Computed values

According to r2SCAN+U+rVV10, KMoH2Br8 in P-1 has a ΔHf of -0.6 eV atom⁻¹.
At the r2SCAN level, TiCu6Zn5 in Cmmm shows a R(450 nm) of 65 %, a R(550 nm) of 68 %, a R(633 nm) of 67 % and a R(650 nm) of 66 %.
According to r2SCAN+U, Na3FeO3 in Cc has a CBM effective mass of 0.58 mₑ.
At the r2SCAN level, TbCmV2O8 in I-4m2 shows a sizes of spin moments without 4f moments (with spin-orbit coupling, Cm) of 6.10 μB and a net spin magnetic moment with spin-orbit coupling, excluding 4f moments of 6.84 μB per formula unit.
At the r2SCAN shifted to the HSE06 gap+SOC level, Fr2KYAt6 in Fm-3m shows a long-wavelength refractive index of 2.02, a high-frequency dielectric constant ε∞ of 4.09, a RI at 589 nm of 2.17, a Vd of 7.6, an energy at which direct absorption first reaches 1 per micrometre of 2.90 eV and a calculated E_onset − Eg of 0.00 eV.
At the r2SCAN level, SrThF6 in Fm-3m shows a CBM effective mass of 0.68 mₑ.
According to r2SCAN+rVV10 shifted to the HSE06 gap, Sr2GaSbSe5 in Cmc21 has a long-wavelength refractive index of 2.85, a high-frequency dielectric constant ε∞ of 8.14, a RI at 589 nm of 3.34, a birefringence in the long-wavelength limit of 0.162, a double refraction for 589 nm light of 0.320 and an energy at which direct absorption first reaches 1 per micrometre of 1.99 eV.
According to r2SCAN, CrNi6Rh in P-6m2 has a mean Cr Bader volume of 10.1 Å3, a mean Ni Bader volume of 11.1 Å3 and a mean Rh Bader volume of 14.4 Å3.
According to r2SCAN, LaAg4ZnAl2 in R-3m has a ratio of absorption cross-section to particle volume for a small sphere suspended in water at wavelengths of 400 to 700 nm of 21 μm²/μm³ and a ratio of absorption cross-section to particle volume for a small sphere suspended in water at wavelengths of 700 to 1350 nm of 3.8 μm²/μm³.
At the r2SCAN level, Zr2Ru5B2Sb in P4/mbm shows a lightness (L*) of 77, a CIELAB a* of -2, a colour coordinate b* of 0.00 and a CIELAB chroma of 2.
According to r2SCAN, V2As in Cmce has a partial DOS of V 3d states at EF per eV and V atom of 0.63, a partial DOS of As 4s states at EF per eV and As atom of 0.007 and a partial DOS of As 4p states at EF per eV and As atom of 0.037.
According to HSE06, TbNi(SO4)(OH)3 in Pnma (remark: 4f levels left out) has a calculated direct gap Eg^dir of 5.68 eV.
According to r2SCAN+rVV10, ScPaCl6 in C2/m has a maximum spin moment within an atomic sphere of 1.26 Bohr magnetons.
According to r2SCAN, LuThPd2 in Amm2 has a R(450 nm) of 44 %, a R(550 nm) of 48 %, a R(633 nm) of 48 % and a R(650 nm) of 49 %.
At the r2SCAN+rVV10 level, C10H13BiI2O2 in C2/c shows an EFG Vzz (Bi) of -137 ×10²¹ V/m², a Bi-site field-gradient asymmetry parameter of 0.75, a magnitude of the Bi quadrupole coupling constant of 1398 MHz, a highest NQR transition frequency for Bi of 222 MHz, an EFG Vzz (O) of -18.2 ×10²¹ V/m² and an O-site field-gradient asymmetry parameter of 0.69.
At the r2SCAN level, VFe4 in I4/m shows a mean V Bader volume of 10.3 Å3 and a mean Fe Bader volume of 12.4 Å3.